DFT results

## CH3OH* → CH3O* + H* on Mo(321) precovered with 6.3 Br/nm², A = 1.11 nm²
rev-vdW-DF2 results
remark: this method missed its lab check on clean surfaces' barriers; any barrier to entering the layer is left out
transition-state energy relative to the gas-phase reactant: -0.46 eV

## the reaction SiHCl3* → SiHCl2* + Cl* on Si-terminated tetragonal MoSi2(112) precovered with 5.6 I per nm², 1.24 nm² cell
r2SCAN+rVV10//rev-vdW-DF2 results
remark: the same calculation in rev-vdW-DF2 missed its lab check on clean surfaces' barriers; the barrier may be too high, as the path starts above the reactants' lowest state; the surface itself rearranges; the layer rearranges into a higher form than its reference, and a lower one may exist; the search may have missed a lower arrangement of the layer
transition-state energy relative to the gas-phase reactant: 1.55 eV

## the reaction Al(CH3)2Cl* → Al(CH3)2* + Cl* on Al/Ir-terminated IrAl(110) precovered with 3.9 Al per nm², 1.02 nm² cell
r2SCAN+rVV10//rev-vdW-DF2 results
remark: the same calculation in rev-vdW-DF2 missed its lab check on clean surfaces' barriers
transition-state energy relative to the gas-phase reactant: -1.56 eV

## reaction SiH3N(CH3)2* → N(CH3)2* + SiH3* on Ru/Si-terminated CsCl-type RuSi(110) precovered with 4.1 N(CH3)2 per nm², A = 0.97 nm²
r2SCAN+rVV10//rev-vdW-DF2 results
remark: the same calculation in rev-vdW-DF2 missed its lab check on clean surfaces' barriers; the saddle has no imaginary mode on a rigid slab; the surface itself rearranges; the layer rearranges into a higher form than its reference, and a lower one may exist; further bonds break past the saddle
transition-state energy relative to the gas-phase reactant: 0.68 eV
TS energy shift, covered minus clean surface, gas-referenced: 1.85 eV

## transfer of one hydrogen atom from NH3* to the surface, leaving NH2*, on Ir(211) initially covered with 1.6 EtCp groups/nm², A = 1.82 nm²
RPBE//rev-vdW-DF2 results
remark: any barrier to entering the layer is left out
transition-state energy relative to the gas-phase reactant: 0.34 eV

## reaction Rh(EtCp)(cod)* → Rh(cyclo[CH2CH2CHCHCH2CHCHCH])(EtCp)* + H* on Rh(211) precovered with 1.1 (EtCp) per nm², 1.78 nm² cell, cod: 1,5-cyclooctadiene
rev-vdW-DF2 results
remark: this method missed its lab check on clean surfaces' barriers
transition-state energy relative to the gas-phase reactant: -1.84 eV
TS energy shift, covered minus clean surface, gas-referenced: 0.91 eV

## elementary step SiH3N(CH3)2* → SiH2N(CH3)2* + H* on NiSi(111) (Ni/Si termination, N(CH3)2 precoverage 3.5 nm⁻²), A = 1.16 nm²
rev-vdW-DF2 results
remark: this method missed its lab check on clean surfaces' barriers; the barrier may be far too high, as the path may not begin at the reactant's lowest pose; getting through the layer probably has a higher barrier
transition-state energy relative to the gas-phase reactant: 0.10 eV

## decomposition of Al(CH3)2Cl* to Al(CH3)2* + Cl* over aluminum-terminated Al3Ta(110) with preadsorbed carbon (8.6 atoms/nm²), A = 1.4 nm²
rev-vdW-DF2 results
remark: this method missed its lab check on clean surfaces' barriers; the layer has a lower arrangement that the search missed; the surface itself rearranges; may include a further rebuilding of the surface; further bonds break past the saddle
transition-state energy relative to the gas-phase reactant: -2.48 eV

## reaction Ru(acac)2(CO)2* → Ru(CH3C(O)CC(CH3)O)(acac)(CO)2* + H* on Al-terminated RuAl(100) precovered with 1.9 CH3CH(CH2)CH3 per nm², 1.61 nm² cell, acac: acetylacetonate
RPBE//rev-vdW-DF2 results
remark: any barrier to entering the layer is left out
transition-state energy relative to the gas-phase reactant: -0.01 eV

## decomposition of SiH2I2* to SiHI2* + H* over silicon-terminated NbSi2(10-12) with preadsorbed chlorine (9.1 atoms/nm²), A = 1.53 nm²
rev-vdW-DF2 results
remark: this method missed its lab check on clean surfaces' barriers; the layer has a lower arrangement that the search missed; the surface itself rearranges; counts from the reactant's rearranged layer; the top may be too high, as its layer is in a higher form than the reactant's; the search may have missed a lower arrangement of the layer; may include a further rebuilding of the surface
transition-state energy relative to the gas-phase reactant: 1.48 eV

## RuOF4* → RuOF3* + F* on Ru(0001) precovered with 9.8 O/nm², A = 1.02 nm²
rev-vdW-DF2 results
remark: this method missed its lab check on clean surfaces' barriers; the barrier may be too high, as the path starts above the reactants' lowest state; the layer rearranges into a higher form than its reference, and a lower one may exist; the path may rise further; only an estimate, as no saddle converged
transition-state energy relative to the gas-phase reactant: -1.24 eV

## elementary step ScBr3* → ScBr2* + Br* on Al3Sc(111) (Al/Sc termination, CH3CH(CH2)CH3 precoverage 3.4 nm⁻²), A = 1.16 nm²
optB88-vdW//rev-vdW-DF2 results
remark: the same calculation in rev-vdW-DF2 missed its lab check on clean surfaces' barriers; the barrier may be too high, as the path starts above the reactants' lowest state; the saddle has no imaginary mode on a rigid slab; the layer rearranges into a higher form than its reference, and a lower one may exist; any barrier to entering the layer is left out
transition-state energy relative to the gas-phase reactant: -0.97 eV

## Co(CH2CHCH2)(CO)3* dissociation to Co(CH2CHCH)(CO)3* + H* on the (111) face of Si-terminated CoSi2 carrying 2.7 N(CH3)2 per nm², A = 1.49 nm²
rev-vdW-DF2 results
remark: this method missed its lab check on clean surfaces' barriers; any barrier to entering the layer is left out
transition-state energy relative to the gas-phase reactant: -0.39 eV

## reaction Al(iPr-amd)(C2H5)2* → Al(iPr-amd)(C2H5)* + C2H5* on Al-terminated NiAl(100), iPr-amd: N,N'-diisopropylacetamidinate
rev-vdW-DF2 results
remark: this method missed its lab check
transition-state energy relative to the gas-phase reactant: -1.87 eV

## reaction Ti(N(CH3)2)4* → Ti(CH3NCH2)(N(CH3)2)3* + H* on Si-terminated C54-TiSi2(111) precovered with 13.2 H per nm², A = 1.82 nm²
r2SCAN+rVV10//rev-vdW-DF2 results
remark: the same calculation in rev-vdW-DF2 missed its lab check on clean surfaces' barriers; the layer has a lower arrangement that the search missed; the surface itself rearranges; counts from the reactant's rearranged layer; the search may have missed a lower arrangement of the layer; may include a further rebuilding of the surface; any barrier to entering the layer is left out
transition-state energy relative to the gas-phase reactant: -0.58 eV

## reaction Cu(Me-amd)* → Cu(CH3NC(CH3)NCH2)* + H* on Al-terminated θ-CuAl2(001) precovered with 2.2 Me-amd per nm², 1.83 nm² cell, Me-amd: N,N'-dimethylacetamidinate
rev-vdW-DF2 results
remark: this method missed its lab check on clean surfaces' barriers; the layer has a lower arrangement that the search missed; the surface itself rearranges; the layer rearranges into a higher form than its reference, and a lower one may exist; any barrier to entering the layer is left out
transition-state energy relative to the gas-phase reactant: -2.26 eV